DFT results

| compound | space group | case | theory | remark | result |
|---|---|---|---|---|---|
| CuAl | C2/m | Cu-rich by 0.2 at.%, β = 125° | RPBE + transition-state theory with r2SCAN vibrations | the same calculation in r2SCAN missed its lab check on diffusion in compounds; leaves out a mechanism that could be faster; a lower path may exist | diffusion activation energy Q of Cu along [010] for net transport, not tracer diffusion, at 300 °C 1.57 eV; log10 D_Cu (cm²/s) at 100 °C, ∥ b, net transport, not tracer -21.9; log10 D_Cu (cm²/s) at 300 °C, ∥ b, net transport, not tracer -14.7; log10 D_Cu (cm²/s) at 400 °C, ∥ b, net transport, not tracer -12.7 |
| Cu₃Al | Pmmn | 0.2 at.% Cu excess, a < b | r2SCAN + transition-state theory with r2SCAN vibrations | this method missed its lab check on diffusion in compounds; leaves out a mechanism that could be faster; a lower path may exist | diffusion activation energy Q of Cu along [010] for net transport, not tracer diffusion, at 300 °C 1.98 eV; log10 D_Cu (cm²/s) at 100 °C, ∥ b, net transport, not tracer -27.4; log10 D_Cu (cm²/s) at 300 °C, ∥ b, net transport, not tracer -18.1; log10 D_Cu (cm²/s) at 400 °C, ∥ b, net transport, not tracer -15.5; pre-exponential D0 for net mass transport of Cu along [010], non-tracer 0.2 cm²/s; Va of D_Cu parallel to the b-axis (net-transport diffusivity, not tracer) 0.85 atomic volumes |
| CuAl2 | I4/mcm | 0.2 at.% excess Cu | RPBE + transition-state theory with r2SCAN vibrations | the same calculation in r2SCAN missed its lab check on diffusion in compounds; a lower path may exist | Arrhenius activation energy of the c-axis mass-transport diffusion coefficient of Cu (not the tracer coefficient) at 300 °C 1.21 eV; base-10 logarithm of the net-transport diffusion coefficient of copper along [001], as distinct from its tracer value, in cm²/s at 100 °C -18.0; base-10 logarithm of the net-transport diffusion coefficient of copper along [001], as distinct from its tracer value, in cm²/s at 300 °C -12.3; base-10 logarithm of the net-transport diffusion coefficient of copper along [001], as distinct from its tracer value, in cm²/s at 400 °C -10.7 |
| Cu₂Al₃ | P3̄m1 | exactly stoichiometric | r2SCAN + transition-state theory with r2SCAN vibrations | this method missed its lab check on diffusion in compounds; a lower path may exist | Arrhenius activation energy of the c-axis mass-transport diffusion coefficient of Cu (not the tracer coefficient) at 300 °C 1.52 eV; base-10 logarithm of the net-transport diffusion coefficient of copper along [001], as distinct from its tracer value, in cm²/s at 100 °C -22.3; base-10 logarithm of the net-transport diffusion coefficient of copper along [001], as distinct from its tracer value, in cm²/s at 300 °C -15.1; base-10 logarithm of the net-transport diffusion coefficient of copper along [001], as distinct from its tracer value, in cm²/s at 400 °C -13.1; D0 of Cu for net transport (not tracer), ∥ c 0.02 cm²/s; activation volume ΔV* of the net-transport diffusion coefficient of Cu along c (not the tracer coefficient) 1.11 atomic volumes |